Simulation summary

1. α-cristobalite SiO2(101) with 4.9 NH2 per nm², band of the symmetric C-H stretch of CH3 bonded to Si (3 modes per cell) at the reacting site after the step N-H* + SiMe3(NMe2) → N-SiMe3* + HNMe2, 1.6 nm² cell: r²SCAN+rVV10 (remark: such values missed their lab check in r2SCAN+rVV10; one of several forms of this termination; the product may have lower forms) lowest harmonic frequency in the band 3006 1/cm, ω_harm (highest mode of the band) 3011 1/cm
2. otherwise H-covered Si(110), band of the rock of GeH3 bonded to Si (mixed with the motion of the slab's own bonds; 2 modes per cell) at the reacting site after the step GeH4(g) → GeH3* + H* (at two bonded surface atoms (bare Si and bare Si)), 1.3 nm² cell: r²SCAN+rVV10 (remark: the product may have lower forms) lowest harmonic frequency in the band 480 1/cm, ω_harm (highest mode of the band) 496 1/cm
3. HfO2(-111) (monoclinic, hydroxylated, terminal OH 2.3/nm², bridging OH 2.3/nm²), band of the O-C stretch of CH3 bonded to O (the lower in wavenumber of 2 such; 2 modes per cell) at the reacting site after the step O-H* + Hf(OMe)4 → O-Hf(OMe)3* + MeOH, in-plane cell area of 1.3 nm²: r²SCAN+rVV10 (remark: such values missed their lab check in r2SCAN+rVV10; the product may have lower forms) lowest harmonic frequency in the band 1044 1/cm, ω_harm (highest mode of the band) 1056 1/cm, harmonic vibrational frequency for an electric field normal to the surface 1055 1/cm
4. hydroxylated α-Al2O3(0001), with 15.3 bridging OH per nm², band of the O-H stretch of hydrogen-bonded OH bonded to two Al and Hf (2 modes per cell) at the reacting site after the step O-H* + HfCl4 → O-HfCl3* + HCl, 1.4 nm² cell: r²SCAN+rVV10 (remark: such values missed their lab check in r2SCAN+rVV10; the product may have lower forms) lowest harmonic frequency in the band 3372 1/cm, ω_harm (highest mode of the band) 3401 1/cm
5. β-Si3N4(0001) covered with NH2 (6.0 nm⁻²) and NH (6.0 nm⁻²), band of the torsion of CH3 bonded to N (mixed with the torsion of CH3 bonded to C; 2 modes per cell) at the reacting site after the step N-H* + Hf(NEtMe)4 → N-Hf(NEtMe)3* + HNEtMe, in-plane cell area of 1.5 nm²: r²SCAN+rVV10 (remark: such values missed their lab check in r2SCAN+rVV10; the product may have lower forms; less sure, as it couples to atoms that were held) lowest harmonic frequency in the band 314 1/cm, ω_harm (highest mode of the band) 326 1/cm, harmonic vibrational frequency for an electric field normal to the surface 325 1/cm, harmonic vibrational frequency (E ∥ surface) 320 1/cm
6. AlN(10-10) passivated with one NH2 group on every outermost Al and one H atom on every outermost N, band of the rock of CH3 bonded to N (mixed with the rock of CH3 bonded to C; the 2nd highest in wavenumber of 3 such; 5 modes per cell) at the reacting site after the step N-H* + Hf(NEtMe)4 → N-Hf(NEtMe)3* + HNEtMe, in-plane cell area of 0.9 nm²: r²SCAN+rVV10 (remark: noisy force constants; the product may have lower forms) lowest harmonic frequency in the band 1097 1/cm, ω_harm (highest mode of the band) 1144 1/cm, harmonic vibrational frequency for an electric field normal to the surface 1128 1/cm, harmonic vibrational frequency (E ∥ surface) 1136 1/cm
7. 2×1-reconstructed (100) face of germanium with each row consisting of identically oriented OH–Ge–Ge–H dimers, band of the bend of OH bonded to Ge (3 modes per cell) at the reacting site before the step O-H* + MoO2Cl2 → O-MoO2Cl* + HCl, in-plane cell area of 1.3 nm²: r²SCAN+rVV10 lowest harmonic frequency in the band 930 1/cm, ω_harm (highest mode of the band) 944 1/cm
8. otherwise H-covered Si0.25Ge0.75(001)-2×1, band of the umbrella of GeH3 bonded to Si (2 modes per cell) at the reacting site after the step Ge2H6(g) → GeH3* + GeH3* (at the two atoms of one dimer (bare Si and bare Si)), 2.5 nm² cell: r²SCAN+rVV10 (remark: the product may have lower forms) lowest harmonic frequency in the band 765 1/cm, ω_harm (highest mode of the band) 780 1/cm, harmonic vibrational frequency for an electric field normal to the surface 780 1/cm, harmonic vibrational frequency (E ∥ surface) 765 1/cm
9. clean Ru(0001) surface, band of the rock of CH3 bonded to Ru and Si (mixed with the rock of CH3 bonded to Si; the 3rd highest in wavenumber of 3 such; 3 modes per cell) at the reacting site before the step Cl* + SiMe3* → SiMe3Cl (earlier: SiMe3Cl dissociates at its bond to Cl), in-plane cell area of 1.0 nm²: r²SCAN+rVV10 (remark: such values missed their lab check in r2SCAN+rVV10) lowest harmonic frequency in the band 680 1/cm, ω_harm (highest mode of the band) 707 1/cm
10. zinc-blende ZnS(110), with one H2S for each top Zn, a third of them split into SH and H, band of the bend of SH bonded to three Zn (mixed with the rock of SH2 bonded to Zn; bend of SH bonded to Zn; 5 modes per cell), 1.2 nm² cell: r²SCAN+rVV10 lowest harmonic frequency in the band 559 1/cm, ω_harm (highest mode of the band) 618 1/cm, harmonic vibrational frequency for an electric field normal to the surface 581 1/cm, harmonic vibrational frequency (E ∥ surface) 576 1/cm
11. clean Cu(111) surface, band of the bend of CH bonded to two C (the 3rd highest in wavenumber of 8 such; 2 modes per cell) at the reacting site after the step aniline → NHPh* + H* (aniline dissociates at a bond to H), in-plane cell area of 0.9 nm²: r²SCAN+rVV10 (remark: such values missed their lab check in r2SCAN+rVV10; the product may have lower forms) lowest harmonic frequency in the band 1170 1/cm, ω_harm (highest mode of the band) 1177 1/cm